CH3C(O)2CHC(CH3)O adsorbed on Co(0001); rev-vdW-DF2; shortest C–Co bond length between adsorbate and surface: 2.03 angstrom; shortest O–Co bond length between adsorbate and surface: 1.94 angstrom; longest carbon-carbon bond length in the adsorbate: 1.56 angstrom; longest intra-adsorbate C-O bond length: 1.48 angstrom
HiPr-amd adsorbed on Al/Co-terminated CoAl(110), HiPr-amd: N,N'-diisopropylacetamidine; rev-vdW-DF2 (remark: the program warned about an electronic state); shortest C–Co bond length between adsorbate and surface: 2.07 angstrom; shortest N–Co bond length between adsorbate and surface: 2.02 angstrom; shortest N–Al bond length between adsorbate and surface: 2.04 angstrom; longest carbon-carbon bond length in the adsorbate: 1.53 angstrom; longest intra-adsorbate C-N bond length: 1.51 angstrom
Co2(CO)8 adsorbed on the clean Si-Co-Si-terminated CoSi2(111) surface, 0.91 intact molecules per nm²; vdW-DF2 (remark: at best metastable, as a reacted form is lower in r2SCAN+rVV10); shortest bond from adsorbate C to surface Co: 1.90 angstrom